Calculated properties

r²SCAN predicts that a (10-11)-oriented surface of Ir4Cd intermetallic (R-3m, #166) (9.5-Å-thick slab) has an electronic density of states near the Fermi level (within about 0.2 eV) of 1.084 states/eV per atom. PBE0@PBE predicts that the (010) surface of Al5InN6 (C2/m) (13.3 Å film) has a calculated VBM–CBM gap of 2.14 eV. r²SCAN predicts that the (100) surface of SrPd2As2 (I4/mmm) (8.7 Å film) has an electronic density of states near the Fermi level (within about 0.2 eV) of 0.373 states/eV per atom. r²SCAN predicts that a (0 1 0)-oriented surface of hafnium platinum silicide (HfPtSi) (Pnma, #62) (3.9-Å-thick slab) (remark: doubtful) has an electron work function of 4.36 eV. GGA-PBEsol gives neutral interstitial H (H_{i}) in ordered In0.25Al0.75N (Cm, #8) (32-atom supercell) a maximum displacement of a host atom from its unrelaxed position of 0.832 Å. GGA-PBEsol gives zinc blende Si0.5Sn0.5 an a-axis lattice constant of 5.997 Å. WC gives ordered KBr0.5I0.5 (1 1 0) (P4/mmm, #123) (8.9-Å-thick slab) a conduction band minimum below the vacuum level of 1.40 eV. BLYP gives the (001) surface of Pd (Fm-3m) (11.6 Å film) an electronic density of states near the Fermi level (within about 0.2 eV) of 2.074 states/eV per atom. GGA-PBEsol predicts that a Cd dopant on an Al site (CdAl) (4-fold site) in PtZnGa2Al2 intermetallic (R3m, #160) (12.5% Cd doping) has an a-axis lattice constant of 4.195 Å, a unit-cell edge length c of 20.67 Å, an average distance from the dopant site to its 4 nearest neighbors of 2.644 Å and a lattice volume change on a per-atom basis of 1.235 %. GGA-PBE gives γ-MoC (11-20) (4.3-Å-thick slab) a calculated VBM–CBM gap of 0.00 eV. As measured, bulk MoC (NaCl type, Fm-3m) has a band gap of 0 eV (a metal, no gap). rigid-ion Morse (force field) predicts that the (100) surface of rutile GeO2 (P42/mnm) (15.6 Å film) has a surface energy σ of 2.10 J/m2. WC predicts that molybdenum oxide (MoO3) (P4/nmm, #129) (remark: doubtful: it includes the strain energy of another functional's geometry) has a ΔEf of -1.95 eV atom⁻¹. In experiments on MoO3 (orthorhombic, Pnma), the formation enthalpy is -745 kJ/mol (298 K). PW91 gives ordered Ga0.75Al0.25P0.75Sb0.25 (Pmm2, #25) a ΔEf of -0.38 eV atom⁻¹. r²SCAN gives a neutral Th interstitial in Th3Al2 (P4/mbm) (30-atom cell) a maximum displacement of a host atom from its unrelaxed position of 3.281 Å. r²SCAN gives SrAg2Ga intermetallic (R-3m, #166) (remark: doubtful) an electronic density of states near the Fermi level (within about 0.4 eV) of 0.431 states/eV per atom. GGA-PBEsol predicts that tantalum oxide (Ta2O5) (Pmmn, #59) has an a-axis lattice constant of 3.845 Å, a unit cell dimension b of 13.02 Å and a unit-cell edge length c of 3.865 Å.